DFT results

We ran optB88-vdW//rev-vdW-DF2 on atomic H adsorbed on Mo(321) precovered with 1.8 ethylbenzene per nm² (1.67 nm² cell, PhEt: ethylbenzene) (remark: the same calculation in rev-vdW-DF2 missed its lab check on clean surfaces; the clean surface's cell may differ in width) and found that its ΔΔE_ads vs. clean surface (positive = weaker binding) is 0.02 eV.
When CH₂(ads) on Rh(111) (1.9 CH3C5H4/nm² preadsorbed) (supercell area of 1.57 nm²) is calculated with r2SCAN+rVV10//rev-vdW-DF2 (remark: the same calculation in rev-vdW-DF2 missed its lab check on clean surfaces; the slab's lower magnetic state isn't used; the clean surface's cell may differ in width), the ΔΔE_ads vs. clean surface (positive = weaker binding) is 0.13 eV.
When SiH₃SiHSiH₃ adsorbed on Si-terminated NbSi₂(10-12) precovered with 16.3 F per nm² (supercell area of 1.53 nm²) is calculated with RPBE//rev-vdW-DF2 (remark: the same calculation in rev-vdW-DF2 missed its lab check on clean surfaces; the surface itself rearranges; the layer rearranges into a lower form than its reference; an adsorbed state may be short-lived; the layer has a lower arrangement that the search missed; may include a further rebuilding of the surface), the ΔΔE_ads vs. clean surface (positive = weaker binding) is 1.30 eV.
We ran rev-vdW-DF2 on H adsorbed as a single atom on Ir(211) carrying 1.6 C5H4CH3 fragments/nm² (supercell area of 1.82 nm²) (remark: this method missed its lab check on clean surfaces; the clean surface's cell may differ in width) and found that its ΔΔE_ads vs. clean surface (positive = weaker binding) is 0.01 eV.
When Ru(Me-amd)2(CO)2 adsorbed on Ru(10-15) precovered with 5.9 O per nm² (1.69 nm² cell, Me-amd: N,N'-dimethylacetamidinate) is calculated with r2SCAN+rVV10//rev-vdW-DF2 (remark: the same calculation in rev-vdW-DF2 missed its lab check on clean surfaces; the layer rearranges into a higher form than its reference, and a lower one may exist; an adsorbed state may be short-lived; the search may have missed a lower arrangement of the layer; it binds differently on the clean surface), the ΔΔE_ads vs. clean surface (positive = weaker binding) is 1.74 eV.
We ran optB88-vdW//rev-vdW-DF2 on SiH₂I₂ on PtSi(011) (axes b < a < c), Si termination, precovered with 5.1 F per nm² (supercell area of 1.58 nm²) (remark: the same calculation in rev-vdW-DF2 missed its lab check on clean surfaces; it may split as it lands; it binds differently on the clean surface) and found that its ΔΔE_ads vs. clean surface (positive = weaker binding) is 0.08 eV.
We ran optB88-vdW//rev-vdW-DF2 on SiH₃N(CH₃)₂ adsorbed on the Si-terminated (10-12) face of TaSi₂ after preadsorption of 3.9 N(CH₃)₂ species per nm² (supercell area of 1.53 nm²) (remark: the same calculation in rev-vdW-DF2 missed its lab check on clean surfaces; an adsorbed state may be short-lived; it may split as it lands; it binds differently on the clean surface) and found that its ΔΔE_ads vs. clean surface (positive = weaker binding) is 0.96 eV.
When WCl₆ adsorbed on Si-terminated tetragonal WSi₂(112) precovered with 4.8 CH₃ per nm² (supercell area of 1.24 nm²) is calculated with r2SCAN+rVV10//rev-vdW-DF2 (remark: the same calculation in rev-vdW-DF2 missed its lab check on clean surfaces; includes a transfer of charge that depends on the cell, and is probably overstated; an adsorbed state may be short-lived; it binds differently on the clean surface), the ΔΔE_ads vs. clean surface (positive = weaker binding) is 1.78 eV.
When a SiH₃N(CH₃)₂ surface species on the silicon termination of C54-TiSi₂(111) with CH₃CH(CH₃)O preadsorbed at an areal density of 4.4 nm⁻² (supercell area of 1.36 nm²) is calculated with RPBE//rev-vdW-DF2 (remark: the same calculation in rev-vdW-DF2 missed its lab check on clean surfaces; the surface itself rearranges; the layer rearranges into a lower form than its reference; an adsorbed state may be short-lived; it may split as it lands; the search may have missed a lower arrangement of the layer; it binds differently on the clean surface), the ΔΔE_ads vs. clean surface (positive = weaker binding) is 0.16 eV.
We ran optB88-vdW//rev-vdW-DF2 on SiCl₄ on EtCp-covered Co/Si-terminated CoSi(100) (1.9 EtCp per nm²) (supercell area of 1.56 nm²) (remark: the same calculation in rev-vdW-DF2 missed its lab check on clean surfaces; the clean surface's cell may differ in width) and found that its ΔΔE_ads vs. clean surface (positive = weaker binding) is 0.01 eV.
When SiH₃N(CH₃)₂ adsorbed on Si-terminated CoSi₂(111) carrying 3.4 preadsorbed C2H5C5H4 per nm² (supercell area of 1.49 nm²) is calculated with RPBE//rev-vdW-DF2 (remark: the same calculation in rev-vdW-DF2 missed its lab check on clean surfaces; the layer has a lower arrangement that the search missed; the clean surface's cell may differ in width; it binds differently on the clean surface), the ΔΔE_ads vs. clean surface (positive = weaker binding) is 0.15 eV.
We ran RPBE//rev-vdW-DF2 on AlCl3 adsorbed on Al-terminated RuAl(100) precovered with 2.5 (EtCp) per nm² (1.61 nm² cell) (remark: the same calculation in rev-vdW-DF2 missed its lab check on clean surfaces; the search may have missed a lower arrangement of the layer; the clean surface's cell may differ in width) and found that its ΔΔE_ads vs. clean surface (positive = weaker binding) is 1.82 eV.
When SiHCl₃ adsorbed on Si-terminated Mo₃Si(110) precovered with 8.9 Cl per nm² (supercell area of 1.35 nm²) is calculated with optB88-vdW//rev-vdW-DF2 (remark: the same calculation in rev-vdW-DF2 missed its lab check on clean surfaces; it binds differently on the clean surface), the ΔΔE_ads vs. clean surface (positive = weaker binding) is 0.18 eV.
We ran rev-vdW-DF2 on Al-terminated θ-CuAl₂(001) precovered with 3.3 dmap per nm², with CH₃ adsorbed (1.83 nm² cell, dmap: 1-dimethylamino-2-propoxide) (remark: this method missed its lab check on clean surfaces; the clean surface's cell may differ in width) and found that its ΔΔE_ads vs. clean surface (positive = weaker binding) is 0.03 eV.
We ran r2SCAN+rVV10//rev-vdW-DF2 on Ni(CH₂CHCH₂)₂ on Ni/Si-terminated NiSi(111) with 5.2 preadsorbed CH₃ per nm² (supercell area of 1.16 nm²) (remark: the same calculation in rev-vdW-DF2 missed its lab check on clean surfaces; it binds differently on the clean surface) and found that its ΔΔE_ads vs. clean surface (positive = weaker binding) is 3.01 eV.
We ran optB88-vdW//rev-vdW-DF2 on Al(CH3CH(CH2)CH3)3 adsorbed on Al/Ni-terminated NiAl(110) precovered with 1.2 iPr-amd per nm² (1.64 nm² cell, iPr-amd: N,N'-diisopropylacetamidinate) (remark: the same calculation in rev-vdW-DF2 missed its lab check on clean surfaces; it may split as it lands; an adsorbed state may be short-lived; it binds differently on the clean surface) and found that its ΔΔE_ads vs. clean surface (positive = weaker binding) is 0.51 eV.
When Al(CH₃)₂ adsorbed on Al-terminated Al₃Ta(110) precovered with 5.7 I per nm² (supercell area of 1.4 nm²) is calculated with r2SCAN+rVV10//rev-vdW-DF2 (remark: the same calculation in rev-vdW-DF2 missed its lab check on clean surfaces; an adsorbed state may be short-lived; it binds differently on the clean surface), the ΔΔE_ads vs. clean surface (positive = weaker binding) is -0.29 eV.
When SiHI2 adsorbed on Ni-terminated δ-Ni2Si(100) (axes b < a < c) precovered with 2.9 PF3 per nm² (1.05 nm² cell) is calculated with RPBE//rev-vdW-DF2 (remark: the same calculation in rev-vdW-DF2 missed its lab check on clean surfaces; the layer rearranges into a higher form than its reference, and a lower one may exist; an adsorbed state may be short-lived), the ΔΔE_ads vs. clean surface (positive = weaker binding) is 0.94 eV.